Li2CoGa8(113) surface [P4/mmm], without spin polarization by r²SCAN => work function 4.26 eV